Compound	Space group	System	Functional	Remark	Result
monoclinic hafnium(IV) oxide	-	Nb<sub>Hf</sub>–Sc<sub>Hf</sub>, charge +1, spin 1/2, about C1 symmetry, nucleus: O with 3 Hf at 2.05 to 2.20 Å, 2.61 Å from the atom with the most spin	DD-PBE0 on HSE06 geometries	-	¹⁷O hyperfine coupling (A<sub>xx</sub> + A<sub>yy</sub> + A<sub>zz</sub>)/3 -15.9 MHz; ¹⁷O dipolar hyperfine coupling T (A∥ = a<sub>iso</sub> + 2T) -14.7 MHz; ¹⁷O quadrupolar coupling constant C<sub>Q</sub> -1.96 MHz; spin density integrated over the atom's Voronoi cell 0.085 electrons
θ-aluminum(III) oxide	-	Hf<sub>Al</sub>–Vac<sub>Al</sub>, charge 0, spin 1, on the Al site with 4 O at a mean 1.77 Å and the Al site with 4 O at a mean 1.77 Å, about Cs symmetry, nucleus: O with 3 Al at 1.77 to 1.89 Å, 2.49 Å from the atom with the most spin, mean of 2 alike	hybrid DFT (HSE06)	the ground state is unsure	¹⁷O hyperfine coupling (A<sub>xx</sub> + A<sub>yy</sub> + A<sub>zz</sub>)/3 -12.6 MHz; ¹⁷O dipolar hyperfine coupling T (A∥ = a<sub>iso</sub> + 2T) -8.54 MHz; ¹⁷O quadrupolar coupling constant C<sub>Q</sub> 1.91 MHz; η<sub>EFG</sub> 0.57; spin density integrated over the atom's Voronoi cell 0.095 electrons; spin-up minus spin-down s occupation in the atom's PAW sphere 0.004 electrons
hexagonal germanium(IV) oxide	-	Mg<sub>Ge</sub>, charge +1, spin 3/2, about C2 symmetry, nucleus: O with 1 Ge at 1.75 Å and 1 Mg at 1.90 Å, 3.06 Å from the atom with the most spin, mean of 2 alike	DD-PBE0 on HSE06 geometries	a lower, rearranged state exists; the ground state is unsure	¹⁷O hyperfine coupling (A<sub>xx</sub> + A<sub>yy</sub> + A<sub>zz</sub>)/3 -12.8 MHz; ¹⁷O dipolar hyperfine coupling T (A∥ = a<sub>iso</sub> + 2T) -25.7 MHz; ¹⁷O quadrupolar coupling constant C<sub>Q</sub> 7.89 MHz; spin density integrated over the atom's Voronoi cell 0.501 electrons
monoclinic ZrO2	P21/c	C on O's site next to Cl on O's site, charge 0, spin 1/2, on the O site with 4 Zr at a mean 2.21 Å and the O site with 3 Zr at a mean 2.09 Å, about C1 symmetry, nucleus: O with 4 Zr at 2.14 to 2.36 Å, 2.76 Å from the atom with the most spin	hybrid DFT (HSE06)	this charge is never the stable one	¹⁷O hyperfine coupling (A<sub>xx</sub> + A<sub>yy</sub> + A<sub>zz</sub>)/3 -4.99 MHz; ¹⁷O dipolar hyperfine coupling T (A∥ = a<sub>iso</sub> + 2T) -2.57 MHz; ¹⁷O quadrupolar coupling constant C<sub>Q</sub> -0.89 MHz; η<sub>EFG</sub> 0.65; spin density integrated over the atom's Voronoi cell 0.014 electrons; spin-up minus spin-down s occupation in the atom's PAW sphere 0.001 electrons
B1 magnesium monoxide	-	B<sub>Mg</sub>–N<sub>O</sub>, charge +1, spin 1/2, about Cs symmetry, nucleus: O with 6 Mg at 2.08 to 2.18 Å, 2.93 Å from the atom with the most spin, mean of 2 alike	DD-PBE0 on HSE06 geometries	this charge is never the stable one	¹⁷O hyperfine coupling (A<sub>xx</sub> + A<sub>yy</sub> + A<sub>zz</sub>)/3 -8.96 MHz; ¹⁷O dipolar hyperfine coupling T (A∥ = a<sub>iso</sub> + 2T) -7.14 MHz; ¹⁷O quadrupolar coupling constant C<sub>Q</sub> -0.79 MHz; spin density integrated over the atom's Voronoi cell 0.040 electrons
alpha-quartz silicon(IV) oxide	-	S<sub>O</sub>–O<sub>i</sub>, charge +1, spin 1/2, about C1 symmetry, nucleus: O with 2 Si at 1.61 to 1.62 Å, 2.98 Å from the atom with the most spin	DD-PBE0 on HSE06 geometries	-	¹⁷O hyperfine coupling (A<sub>xx</sub> + A<sub>yy</sub> + A<sub>zz</sub>)/3 -6.06 MHz; ¹⁷O dipolar hyperfine coupling T (A∥ = a<sub>iso</sub> + 2T) -2.55 MHz; ¹⁷O quadrupolar coupling constant C<sub>Q</sub> -5.43 MHz; spin density integrated over the atom's Voronoi cell 0.015 electrons
ordered Hf<sub>0.5</sub>Zr<sub>0.5</sub>O<sub>2</sub>	#7	Al<sub>Hf</sub>–Al<sub>Zr</sub>, polar orthorhombic phase, Hf and Zr in alternate (001) planes, charge -1, spin 1/2, about C1 symmetry, nucleus: O with 2 Zr at 2.00 to 2.10 Å and 1 Hf at 2.03 Å, 2.83 Å from the atom with the most spin	DD-PBE0 on HSE06 geometries	this charge is never the stable one	¹⁷O hyperfine coupling (A<sub>xx</sub> + A<sub>yy</sub> + A<sub>zz</sub>)/3 -3.16 MHz; ¹⁷O dipolar hyperfine coupling T (A∥ = a<sub>iso</sub> + 2T) -3.22 MHz; spin density integrated over the atom's Voronoi cell 0.016 electrons
cubic yttrium sesquioxide	#206	Al<sub>Y</sub>, charge +1, spin 1/2, on the Y site with 6 O at a mean 2.28 Å, about C1 symmetry, nucleus: O with 1 Al at 1.88 Å and 3 Y at 2.40 to 2.54 Å, 2.96 Å from the atom with the most spin	DD-PBE0 on HSE06 geometries	-	¹⁷O hyperfine coupling (A<sub>xx</sub> + A<sub>yy</sub> + A<sub>zz</sub>)/3 -2.89 MHz; ¹⁷O dipolar hyperfine coupling T (A∥ = a<sub>iso</sub> + 2T) -5.50 MHz; ¹⁷O quadrupolar coupling constant C<sub>Q</sub> -2.58 MHz; spin density integrated over the atom's Voronoi cell 0.029 electrons